DFT results

## gaseous Ga(NMe2)2, name: bis(dimethylamido)gallium
ωB97M-V//ωB97X-D3(BJ) results
Ga 4s contribution to the hole orbital after ionisation without geometry relaxation: 36 %
Ga 4p contribution to the hole orbital after ionisation without geometry relaxation: 30 %
N 2p contribution to the hole orbital after ionisation without geometry relaxation: 18 %
C 2p contribution to the hole orbital after ionisation without geometry relaxation: 4 %
weight of the vertical-ionisation hole orbital outside the span of the occupied free-atom shells: 5 %
rms radius of the hole orbital for vertical ionization: 1.8 angstrom